r2SCAN meta-GGA run on cubic cesium hexabromohafnate(111), 12.4 Å thin film finished: specific surface energy = 0.08 J/m^2
HSE06 hybrid DFT run on RhMnSe₄ (#10), 2D sheet, thickness of 2 layers finished: maximum site-projected spin moment = 3.661 Bohr magnetons
PBEsol+DMFT run on LaNiO₃ (#167), P_Ni, 1 out of 8 (remark: doubtful: the result may owe much to the strain of another method's geometry) finished: largest lasting magnetic moment of any d shell in the paramagnetic regime = 1.491 Bohr magnetons, max. instantaneous d moment = 1.689 Bohr magnetons
optB88-vdW run on PtCo₅Al₆ (#65) finished: magnetization M = 0.11 Bohr magnetons per atom
r2SCAN+rVV10 run on CaRhCoP₂ (#119), P_Rh[0], pure-element reservoirs, 25-atom supercell (remark: doubtful: it includes the strain energy of another functional's geometry) finished: defect formation enthalpy ΔH_f = 3.32 eV
DFT (PBEsol) run on Cd₅S₂Se₃(100) (#5), 4.7 Å thin film finished: CBM depth below vacuum = 4.53 eV
optPBE-vdW run on V2Mo3 (R-3m), neutral Mo vacancy (next to 2 Mo and 6 V), 35-atom cell, Mo-rich (remark: doubtful: it includes the strain energy of another functional's geometry) finished: defect formation enthalpy ΔH_f = 3.60 eV
DFT (PBEsol) run on ScTi₂InC (#10), Zr_Sc, 1 out of 6 finished: density of states within about 0.4 eV of the Fermi energy = 0.679 states/eV per atom